Computed values

| Compound | Symmetry | Theory | Density of states within about 0.4 eV of the Fermi level [states/eV per atom] |
|---|---|---|---|
| TiWMo2Si8 | P4/mmm | r2SCAN | 0.207 |